First-principles data

## gas-phase dissociative electron attachment e⁻ + GaMe2Cl → GaMe2 + Cl⁻
B2GP-PLYP-D3(BJ)//ωB97X-D3(BJ) results
remark: not checked against measurements
thermochemical threshold E_th(0 K): 1.19 eV

## gas-phase ion-pair formation e⁻ + Mo(O)MeCl → MoMeCl⁺ + O⁻ + e⁻
r2SCAN-D4//ωB97X-D3(BJ) results
remark: not checked against measurements
thermochemical threshold E_th(0 K): 13.32 eV

## F⁻ production by DEA to gas-phase PHF with PH as the neutral fragment
ωB97M-V//ωB97X-D3(BJ) results
remark: not checked against measurements
thermochemical threshold E_th(0 K): 1.44 eV

## gas-phase dissociative ionization e⁻ + TiF3(NMe2) → TiF2(NMe2)⁺ + F + 2 e⁻
ωB97M-V//ωB97X-D3(BJ) results
remark: not checked against measurements
thermochemical threshold E_th(0 K): 13.31 eV